Calculations on La5Sb2 (C2/c) with r2SCAN+rVV10 yield a first-neighbor distance r(La–Sb) of 3.21 Å.
Calculations on Tl3Pb2CrSe6 (No. 12) with r2SCAN+rVV10 yield a first-neighbor distance r(Cr–Se) of 2.55 Å, a first-neighbor distance r(Pb–Se) of 2.97 Å and a first-neighbor distance r(Tl–Se) of 3.01 Å.
With DFT (r2SCAN), we obtain for Ca(O2)Br (No. 12) a shortest O–O distance of 1.34 Å, a first-neighbor distance r(Ca–O) of 2.38 Å and a first-neighbor distance r(Ca–Br) of 2.99 Å.
With DFT (r2SCAN), we obtain for Cs2NaC6N9 (No. 176) a first-neighbor distance r(C–N) of 1.17 Å, a first-neighbor distance r(Na–N) of 2.47 Å and a first-neighbor distance r(Cs–N) of 3.25 Å.
With r2SCAN+rVV10, we obtain for RhVTe4 (No. 10) a first-neighbor distance r(Rh–Te) of 2.65 Å and a first-neighbor distance r(V–Te) of 2.71 Å.
With DFT (r2SCAN), we obtain for La2ScSn (No. 123) a shortest La–La distance of 3.41 Å and a first-neighbor distance r(Sc–Sn) of 3.41 Å.
With DFT (r2SCAN), we obtain for K2TlGa3F12 (R-3m) a first-neighbor distance r(Ga–F) of 1.82 Å, a first-neighbor distance r(K–F) of 2.61 Å and a first-neighbor distance r(Tl–F) of 2.76 Å.
With r2SCAN+U, we obtain for Rb3CoO3 (No. 176) a first-neighbor distance r(Co–O) of 1.77 Å and a first-neighbor distance r(Rb–O) of 2.82 Å.
Calculations on La4Y11S22 (No. 12) with DFT (r2SCAN) yield a first-neighbor distance r(Y–S) of 2.67 Å and a first-neighbor distance r(La–S) of 2.94 Å.
Calculations on NbCr2Ni9 (P4/mmm) with DFT (r2SCAN) yield a first-neighbor distance r(Cr–Ni) of 2.47 Å, a shortest Ni–Ni distance of 2.51 Å and a first-neighbor distance r(Nb–Ni) of 2.53 Å.
Calculations on BaIr4In6 (No. 121) with DFT (r2SCAN) yield a first-neighbor distance r(Ir–In) of 2.62 Å and a first-neighbor distance r(Ba–In) of 3.46 Å.
Calculations on C4H3ClO4 (P21/c) with r2SCAN+rVV10 yield a first-neighbor distance r(H–O) of 1.00 Å, a first-neighbor distance r(C–H) of 1.08 Å, a first-neighbor distance r(C–O) of 1.22 Å, a shortest C–C distance of 1.33 Å and a first-neighbor distance r(C–Cl) of 1.71 Å.
Calculations on Ba7Sr2Ag2 (No. 8) with DFT (r2SCAN) yield a first-neighbor distance r(Ba–Ag) of 3.35 Å, a shortest Ba–Ba distance of 4.10 Å, a first-neighbor distance r(Ba–Sr) of 4.12 Å and a shortest Sr–Sr distance of 4.43 Å.
Calculations on Ca2InSi (P21/m) with DFT (r2SCAN) yield a first-neighbor distance r(In–Si) of 2.71 Å and a first-neighbor distance r(Ca–Si) of 3.15 Å.
Calculations on CaCrAs2O7 (P21/c) with r2SCAN+U yield a first-neighbor distance r(As–O) of 1.66 Å, a first-neighbor distance r(Cr–O) of 2.02 Å and a first-neighbor distance r(Ca–O) of 2.31 Å.
With DFT (r2SCAN), we obtain for ErV6Sn6 (No. 191) a shortest V–V distance of 2.73 Å, a first-neighbor distance r(V–Sn) of 2.78 Å and a first-neighbor distance r(Er–Sn) of 3.02 Å.